Computed values

- C15H10O2 (space group P-1), at 1 GPa: DD-r2SCANH calculated E_g^dir 3.277 eV
- In2Ba3O6 (space group I4/mmm), -2.4% biaxial strain in the (001) plane, other dimensions held: HSE calculated E_g^dir 3.122 eV, median optical transition energy E_med 9.790 eV
- AlAsSSe3 (space group P1): HSE calculated E_g^dir 2.156 eV
- ordered Cs2KSb0.5P0.5 (space group P-6m2), +2% uniaxial strain along [0001], other dimensions held: HSE calculated E_g^dir 0.819 eV, strain-induced change in total energy 1.006 meV atom⁻¹, σ_uniaxial (tensile > 0) 0.343 GPa